Simulation summary

- monoclinic F<sub>6</sub>MgV (C2): r2SCAN+U energy above the convex hull 19 meV atom⁻¹, volumetric mass density 3.42 g/cm^3
- YSc3Ni2 (Pmc21): r²SCAN interband ε<sub>2</sub> at 3 eV 14, interband ε<sub>2</sub> at 5 eV 5.8
- orthorhombic AgCrGeSe<sub>3</sub> (Cmcm): r²SCAN electron DOS mass m<sub>de</sub> 3.0 m_0, effective DOS N<sub>c</sub> (T = 300 K) 1.3e+20 per cm³, spacing of the two lowest conduction bands in the spin channel of the CBM 0.02 eV, hole eff. mass 1.7 m_0, effective hole mass for density of states calculations 5.0 m_0, effective density of states in the valence band at 300 K 2.8e+20 per cm³
- monoclinic BeF<sub>6</sub>Li<sub>2</sub>Na (C2/c): r²SCAN Li quadrupolar coupling constant C<sub>Q</sub> (absolute value) 0.102 MHz, max. NQR freq. (Li) 0.055 MHz, electric field gradient (EFG) V<sub>zz</sub> at beryllium nuclei -0.12 ×10²¹ V/m², asymmetry parameter η of the Be EFG tensor 0.41, Be quadrupolar coupling constant C<sub>Q</sub> (absolute value) 0.153 MHz, max. NQR freq. (Be) 0.079 MHz